First-principles data

[DFT-PBEsol] As₃Ga₂In₄P₃ in P3m1 (remark: without LO-TO splitting): maximum zone-center phonon frequency (no LO-TO splitting) = 351 cm⁻¹
[MACE-MPA-0 (machine-learned potential)] Al₆CuIr₃ in P3m1 (remark: without LO-TO splitting): maximum zone-center phonon frequency (no LO-TO splitting) = 371 cm⁻¹
[hybrid DFT (HSE06)] Co₂FePb in Fm3̄m (remark: without LO-TO splitting): maximum zone-center phonon frequency (no LO-TO splitting) = 189 cm⁻¹
[PET-MAD-S 1.6 (machine-learned potential)] AuInSc₂ in P4/mmm (remark: without LO-TO splitting): maximum zone-center phonon frequency (no LO-TO splitting) = 206 cm⁻¹
[SevenNet-0 (machine-learned potential)] AlAs₃Ga₅N₃ in P3m1 (remark: without LO-TO splitting): maximum zone-center phonon frequency (no LO-TO splitting) = 458 cm⁻¹
[DFT-PBEsol] Cr₂Cu₂Pb₂S₅Te in Pm (remark: without LO-TO splitting): maximum zone-center phonon frequency (no LO-TO splitting) = 299 cm⁻¹
[DFT-PBEsol] CuIn₂Ni₂ in P3m1 (remark: without LO-TO splitting): maximum zone-center phonon frequency (no LO-TO splitting) = 258 cm⁻¹
[MACE-MPA-0 (machine-learned potential)] C₂CrMo₂N₂Nb in P3̄m1 (remark: without LO-TO splitting): maximum zone-center phonon frequency (no LO-TO splitting) = 683 cm⁻¹
[rigid-ion Morse (force field)] MgO₇Si₂Zr in C2 (remark: without LO-TO splitting): maximum zone-center phonon frequency (no LO-TO splitting) = 1024 cm⁻¹
[r²SCAN+D3(BJ)] C₃₀H₁₀F₆N₂O₄S₂ in P2₁/c (remark: without LO-TO splitting): maximum zone-center phonon frequency (no LO-TO splitting) = 3227 cm⁻¹
[PET-OMat-S (machine-learned potential)] AgAu₂Ni₃Sb₂ in Amm2 (remark: without LO-TO splitting): maximum zone-center phonon frequency (no LO-TO splitting) = 235 cm⁻¹
[DFT-PBEsol] As₂CoRh in Pmn2₁ (remark: without LO-TO splitting): maximum zone-center phonon frequency (no LO-TO splitting) = 301 cm⁻¹
[DFT-PBEsol] GaO₃Sb in Cm (remark: without LO-TO splitting): maximum zone-center phonon frequency (no LO-TO splitting) = 662 cm⁻¹
[DFT (LDA)] Al₂SSe in P6̄m2 (remark: without LO-TO splitting): maximum zone-center phonon frequency (no LO-TO splitting) = 482 cm⁻¹
[hybrid DFT (HSE06)] Ag₆CdGe in P4/mmm (remark: doubtful: the cells may differ in a second way, such as a distortion that only some of them made, so their differences needn't come from the stated change; without LO-TO splitting): maximum zone-center phonon frequency (no LO-TO splitting) = 149 cm⁻¹
[PET-OMAD-S+D3(BJ) (machine-learned potential)] C₁₂H₁₀N₂Te₂ in P1, under 3 GPa pressure (remark: without LO-TO splitting): maximum zone-center phonon frequency (no LO-TO splitting) = 3053 cm⁻¹
[SevenNet-l3i5+D3(BJ) (machine-learned potential)] AlAuSe₄Ti in I4̄ (remark: without LO-TO splitting): maximum zone-center phonon frequency (no LO-TO splitting) = 343 cm⁻¹
[DFT (LDA)] BiSb₂Te₄ in R3̄m (remark: without LO-TO splitting): maximum zone-center phonon frequency (no LO-TO splitting) = 137 cm⁻¹
[PET-OMat-S (machine-learned potential)] NbRu₆Si₅ in Cmmm (remark: without LO-TO splitting): maximum zone-center phonon frequency (no LO-TO splitting) = 411 cm⁻¹
[SevenNet-l3i5 (machine-learned potential)] CoFe₅Ni₄ in Cmmm (remark: without LO-TO splitting): maximum zone-center phonon frequency (no LO-TO splitting) = 268 cm⁻¹
[MACE-MPA-0+D3(BJ) (machine-learned potential)] AgScSrTe₃ in P2₁/m (remark: doubtful: it relaxed to a cell whose proportions differ from the given one's by over 8%; without LO-TO splitting): maximum zone-center phonon frequency (no LO-TO splitting) = 216 cm⁻¹
[PET-MAD-S 1.6 (machine-learned potential)] AsGa₆Sb₅ in C222 (remark: without LO-TO splitting): maximum zone-center phonon frequency (no LO-TO splitting) = 236 cm⁻¹
[PET-OMat-S (machine-learned potential)] Au2AgPd2Zn2 in C2/m (remark: without LO-TO splitting): maximum zone-center phonon frequency (no LO-TO splitting) = 195 cm⁻¹
[Stillinger-Weber (force field)] Cd₂S₂Te₃Zn₃ in R3m (remark: without LO-TO splitting): maximum zone-center phonon frequency (no LO-TO splitting) = 416 cm⁻¹
[SevenNet-0 (machine-learned potential)] CrN₄Ti₃ in R3̄m (remark: without LO-TO splitting): maximum zone-center phonon frequency (no LO-TO splitting) = 577 cm⁻¹
[DFT-PBEsol] FeCo2Rh in I4/mmm (remark: without LO-TO splitting): maximum zone-center phonon frequency (no LO-TO splitting) = 266 cm⁻¹
[rigid-ion Morse (force field)] AlFeO₃ in R3̄c (remark: without LO-TO splitting): maximum zone-center phonon frequency (no LO-TO splitting) = 834 cm⁻¹
[vdW-DF3-opt2] FeInNbRu in F4̄3m (remark: without LO-TO splitting): maximum zone-center phonon frequency (no LO-TO splitting) = 230 cm⁻¹
[SevenNet-l3i5 (machine-learned potential)] BaCuPTe4 in I-4 (remark: without LO-TO splitting): maximum zone-center phonon frequency (no LO-TO splitting) = 299 cm⁻¹
[DFT-PBEsol] Li₂PbRaSe₄ in I4̄2m (remark: without LO-TO splitting): maximum zone-center phonon frequency (no LO-TO splitting) = 300 cm⁻¹
[PET-OMat-S (machine-learned potential)] Ag₂P₄Pb₃Zn₂ in P3̄m1 (remark: without LO-TO splitting): maximum zone-center phonon frequency (no LO-TO splitting) = 256 cm⁻¹
[DFT-PBEsol] CdKRbTe in F4̄3m (remark: without LO-TO splitting): maximum zone-center phonon frequency (no LO-TO splitting) = 103 cm⁻¹